formula  space group  case  method  remark  result
C10H6O2  P-1  -  HSE06+D3  -  calculated direct band gap 3.833 eV
Cd4S3Se  Pm  -  PBEsol+D3(BJ)  doubtful: it includes the strain energy of another functional's geometry  configurational energy (Pmn21 ordering taken as zero) 2.407 meV/atom
Ge2BiNbO6  R3  -  B1WC  -  calculated direct band gap 3.194 eV
TaNb9  P4/mmm  +2% biaxial strain in the (001) plane  hybrid DFT (HSE06)  -  calculated VBM–CBM gap 0.00 eV
Rb2TeO2F4  I4/m  -1.5% uniaxial strain along [100]  hybrid DFT (HSE06)  -  optical reflectivity at a wavelength of 589 nm 3.528 %; real part of the complex refractive index at 589 nm 1.462; k (589 nm) 0.000; real part of the complex refractive index at 193 nm 1.648; k (193 nm) 0.090
MnB  Cmcm  -0.8% biaxial strain in the (010) plane  DFT (r2SCAN)  -  average DOS within approximately ±0.2 eV of the Fermi level 0.303 states/eV per atom; ⟨vF⟩ 3.564 10⁵ m/s; spin polarisation in the vicinity of the Fermi level 4.80 %; largest local magnetic moment (spin contribution) 2.172 μB
CoIn3  P4_2/mnm  +0.75% uniaxial strain along [110]  PET-OMat-S (machine-learned potential)  -  energy relative to the unstrained structure 0.286 meV/atom; σ (uniaxial, tension positive) 0.599 GPa
CrCuPd6  P4/mmm  -  optB88-vdW  not the ground state  average DOS within approximately ±0.2 eV of the Fermi level 1.388 states/eV per atom; spin polarisation in the vicinity of the Fermi level 34.06 %; largest local magnetic moment (spin contribution) 2.697 μB